Calculated properties

We ran DFT (LDA) on an Ir-for-Pt substitution (Ir_{Pt}) in Pt2B (space group No. 194) (1 out of 16) and found that its DOS within ~0.4 eV of EF is 0.506 states/eV per atom.